Calculated properties

bcc Fe (space group Im-3m), Mo_Fe, substituted fraction x = 1/32
functional: PBE
remark: doubtful
density of states within about 0.4 eV of the Fermi level: 0.878 states/eV per atom
spin polarisation near the Fermi level: 23.88 %
net spin moment of the cell: 64.84 μB
largest spin moment on one atom: 2.316 μB

δ-MoN (space group P63mc), Cl_N (site 2 of 2), substituted fraction x = 1/16
functional: LDA
density of states within about 0.4 eV of the Fermi level: 0.435 states/eV per atom

tetragonal FeCoPd (space group I4mm)
functional: PBE
density of states within about 0.4 eV of the Fermi level: 0.930 states/eV per atom
spin polarisation near the Fermi level: -64.30 %
largest spin moment on one atom: 2.874 μB

hexagonal Ni7Si4 (space group P-6m2)
functional: PBEsol
remark: doubtful: the average over energy may be far from the value at the Fermi level itself, and can even change the other way
density of states within about 0.4 eV of the Fermi level: 0.503 states/eV per atom

PdSe2 (space group Pa-3), Au substituting for Pd, 1 in 8
functional: r2SCAN
density of states within about 0.4 eV of the Fermi level: 0.543 states/eV per atom

cubic LiNiZn2 (space group Fm-3m), W_Li, with 12.5% tungsten
functional: PBEsol
density of states within about 0.4 eV of the Fermi level: 0.448 states/eV per atom

312 MAX phase Ti3C2Ge, Sn_Ge, with 25% tin
functional: LAK
density of states within about 0.4 eV of the Fermi level: 0.310 states/eV per atom

monoclinic ZrWO4 (space group Pc)
functional: vdW-DF-cx
density of states within about 0.4 eV of the Fermi level: 0.351 states/eV per atom

tetragonal BaFeCoAs2 (space group I-4m2)
functional: r2SCAN+rVV10
remark: doubtful: the average over energy may be far from the value at the Fermi level itself, and can even change the other way
density of states within about 0.4 eV of the Fermi level: 0.582 states/eV per atom

orthorhombic Ge3Si2C (space group Imm2), V_C^0, 30-atom supercell
functional: PBE
density of states within about 0.4 eV of the Fermi level: 0.195 states/eV per atom

cubic MgCuSn (space group F-43m), Al_Mg, substituted fraction x = 1/8
functional: LDA
density of states within about 0.4 eV of the Fermi level: 0.312 states/eV per atom

monoclinic Ni3Au2Ag3Sn4 (space group P2/m)
functional: BLYP
density of states within about 0.4 eV of the Fermi level: 0.486 states/eV per atom

trigonal GaBAs2 (space group P3m1), Te_As (next to 4 B), with 6.25% tellurium
functional: PBE
density of states within about 0.4 eV of the Fermi level: 0.120 states/eV per atom

cubic FePtNi6 (space group Fm-3m)
functional: PBEsol
density of states within about 0.4 eV of the Fermi level: 1.196 states/eV per atom
spin polarisation near the Fermi level: -53.36 %
largest spin moment on one atom: 2.967 μB

tetragonal ZrCuSiAs (space group P4/nmm), Sn_As, substituted fraction x = 1/8
functional: r2SCAN
density of states within about 0.4 eV of the Fermi level: 0.196 states/eV per atom

bcc In, Pb_In, substituted fraction x = 1/32
functional: PBE
remark: doubtful: the k-mesh, or the interpolation on it, may be too coarse
density of states within about 0.4 eV of the Fermi level: 0.572 states/eV per atom